The band of the skeletal bend at N bonded to two C and Hf (mixed with the skeletal bend at Hf bonded to three N and O; 2 modes per cell) at the reacting site after the step O-H* + Hf(NEtMe)4 → O-Hf(NEtMe)3* + HNEtMe on (OH + H)/Si(100)-(2×1) with one pair on every dimer and all pairs oriented alike along the row (cell area 1.2 nm²) was studied in r2SCAN+rVV10 (remark: the product may have lower forms), where its lowest harmonic normal-mode frequency within the band equals 421 1/cm and its harmonic wavenumber of the highest mode in the band equals 436 1/cm.
an unsupported 8-cation-layer (111) slab cleaved from ferroelectric o-ZrO₂ (Pca21) (polar along c, each face carrying 4 H₂O per 46 Å² surface cell) was studied in r2SCAN+rVV10 (remark: not checked against measurements), where its cation layer 1–2 spacing change vs. bulk (layer 1 at the positive polar face) equals 1.0 %, its cation layer 2–3 spacing change vs. bulk (layer 1 at the positive polar face) equals 0.7 %, its cation layer 3–4 spacing change vs. bulk (layer 1 at the positive polar face) equals 0.6 %, its cation layer 4–5 spacing change vs. bulk (layer 1 at the positive polar face) equals 0.6 %, its cation layer 5–6 spacing change vs. bulk (layer 1 at the positive polar face) equals 0.7 % and its cation layer 6–7 spacing change vs. bulk (layer 1 at the positive polar face) equals 0.6 %.